Calculated properties

ωB97M(2) with measured sublimation enthalpies and rev-vdW-DF2's formation energy of the solid run on reaction 2 Ni(CH2CHCH2)Cp(g) + 17/2 [AlH(CH3)2]2(g) → Ni2Al3(s) + 2 Al(CH2CHCH2)(CH3)2(g) + 2 AlCp(g) + 10 Al(CH3)3(g) + 17/2 H2(g) (remark: the same calculation in ωB97M-V missed its lab check) finished: reaction enthalpy at 298 K = 5.25 eV
ωB97M-V//ωB97X-D3(BJ) run on gas-phase dissociative electron attachment e⁻ + Zr(NMe2)3(O2CH) → Zr(NMe2)2(O2CH)⁻ + NMe2 (remark: not checked against measurements) finished: reaction threshold energy from thermochemistry at 0 K = 3.54 eV
CCSD(T)//ωB97X-D3(BJ) run on ligand redistribution TiH3Br(g) + BH3(g) → TiH4(g) + BH2Br(g) (remark: not checked against measurements) finished: enthalpy change of the reaction at 298 K = 132.3 kJ mol⁻¹
DFT (r2SCAN) run on amorphous In-Zn oxide (In:Zn = 1:2), O atom (bonded to 3 In and 1 Zn; 3.17 Å from the defect) at an O vacancy (charge 0; the missing O was bonded to 2 In and 2 Zn; nearest metals In at 1.5 Å, Zn at 1.9 Å, Zn at 2.4 Å, In at 2.5 Å and Zn at 2.9 Å) (remark: such values missed their lab check; a learned potential made the glass; includes a lasting rearrangement of the glass) finished: ¹⁷O quadrupolar coupling constant C_Q = -3.62 MHz, EFG asymmetry parameter η = 0.49
HSE06 on r²SCAN geometries run on amorphous InGaO_x (In/Ga = 1/5), O atom (bonded to 3 Ga; 3.05 Å from the defect) at interstitial H (charge -1; as a hydroxyl; nearest metals Ga at 2.3 Å, Ga at 2.5 Å, Ga at 2.6 Å, Ga at 2.7 Å and Ga at 2.7 Å) (remark: such values missed their lab check; a learned potential made the glass; metals trap two of the electrons, and in HSE06 such forms are almost never as stable as charge +1; includes a lasting rearrangement of the glass) finished: ¹⁷O quadrupolar coupling constant C_Q = 6.31 MHz
DFT (r2SCAN) run on C1 Ti1 (Fm-3m), Ga dissolved, chemical potentials bounded by the elemental phases or spontaneous vacancy formation, competing compounds not considered (remark: this method missed its lab check) finished: equilibrium activation energy Q for diffusion via C vacancies in the Ti-rich limit, measured from its lowest-energy site = 2.61 eV, equilibrium activation energy for diffusion by the C vacancy mechanism, relative to its most stable site (C-rich limit) = 3.70 eV
DFT (r2SCAN) run on amorphous In-Zn oxide (In:Zn = 1:5), O atom (bonded to 2 In and 2 Zn; 3.71 Å from the defect) at an O vacancy (charge 0; the missing O was bonded to 2 In and 2 Zn; nearest metals Zn at 1.7 Å, In at 1.9 Å, In at 2.3 Å, Zn at 2.3 Å and Zn at 2.9 Å) (remark: such values missed their lab check; a learned potential made the glass; it may ionize in a larger cell) finished: ¹⁷O quadrupolar coupling constant C_Q = -2.63 MHz, EFG asymmetry parameter η = 0.46
r²SCAN on HSE06 geometries run on rutile TiO2 (P42/mnm), Co on Ti's site, charge 0, spin 1/2, about C1 symmetry, nucleus: O with 1 Co at 1.89 Å and 2 Ti at 1.92 to 1.98 Å, 1.89 Å from the atom with the most spin, mean of 3 alike (remark: a lower, rearranged state exists) finished: ¹⁷O quadrupole coupling constant = -5.19 MHz, spin-up minus spin-down electron count in the atom's Voronoi cell = 0.009 electrons